Calculated properties

- Y3Mg3PtSi2 (P-62m): DFT-r2SCAN states at the Fermi level 0.32 per eV per atom
- Hf2ZrPd9 (P4/mmm): DFT-r2SCAN states at the Fermi level 0.20 per eV per atom
- CaCo2As2 (P4/nmm): DFT-r2SCAN states at the Fermi level 0.46 per eV per atom
- AgAsSe (P21): DFT-r2SCAN states at the Fermi level 0.017 per eV per atom
- Zr5TaZn4 (P4/mmm): DFT-r2SCAN states at the Fermi level 0.57 per eV per atom
- Ag3ZnAl2 (Pmmn): DFT-r2SCAN states at the Fermi level 0.25 per eV per atom
- Ni4AuN (C2/c): DFT-r2SCAN states at the Fermi level 0.67 per eV per atom
- La2RhIr4B4 (Fmmm): DFT-r2SCAN states at the Fermi level 0.28 per eV per atom